## HfO2/SiO2 on Si0.75Ge0.25(001) strained to Si, O atom (bonded to 1 Si at 1.60 Å and 1 Hf at 1.93 Å with an angle of 130°; 2.8 Å from the defect's centre; 2.4 Å into the amorphous SiO2 from the SiO2/HfO2 interface nearest the channel's lower face) at interstitial H (charge -1; 2.0 Å into the amorphous SiO2 from the Si0.75Ge0.25/SiO2 interface at the channel's lower face) in a stack
r²SCAN ΔSCF on HSE06 geometries results
remark: atoms' shifts narrowly missed their lab check; one small model of the interface; the alloy is an ordered stand-in; atoms move off their sites
core-level O 1s binding-energy shift (relative to the mean line inside the amorphous SiO2 on the channel's upper face without the defect): -1.88 eV

## SiO2/GaN (polar faces), O atom (bonded to 1 Si at 1.60 Å and 1 Ga at 1.82 Å with an angle of 126°; 2.5 Å from the defect's centre; 0.9 Å into the amorphous SiO2 from the interface at the Ga face (0001) of GaN) at a Ga dangling bond (backed by three N) with added OH (charge 0; 0.4 Å into the amorphous SiO2 from the interface at the Ga face (0001) of GaN) in a stack
HSE06 ΔSCF results
remark: atoms' shifts narrowly missed their lab check; one small model of the interface
core-level O 1s binding-energy shift (relative to the mean line inside the amorphous SiO2 without the defect): -1.25 eV

## all-amorphous ZrO2-on-Al2O3 stack, O atom (bonded to 3 Al at 1.76 to 1.90 Å; 2.6 Å from the defect's centre; 3.0 Å into the amorphous Al2O3 from the interface) at interstitial H (charge -1; 3.1 Å into the amorphous Al2O3 from the interface) in a stack
HSE06 ΔSCF results
remark: atoms' shifts narrowly missed their lab check; one small model of the interface; includes a wider rearrangement of the stack; includes this model's interface dipole
core-level O 1s binding-energy shift (relative to the mean line inside the amorphous ZrO2 without the defect): 0.66 eV

## amorphous oxide of In and Ga in the atomic ratio 3:1, O atom (of a hydroxyl; neighbours In at 2.16 Å (which has 5 O), In at 2.36 Å (7 O), In at 2.47 Å (6 O); H at 0.979 Å; 0.98 Å from the defect) at interstitial H (charge +1; as a hydroxyl; nearest metals In at 2.7 Å, In at 2.7 Å, In at 2.8 Å, In at 2.9 Å and In at 3.0 Å)
r²SCAN ΔSCF results
remark: a learned potential made the glass; includes a lasting rearrangement of the glass; without the cell's charged background, about 0.2 eV higher per unit of positive charge
core-level O 1s binding-energy shift (relative to its element's mean in the defect-free film): 1.33 eV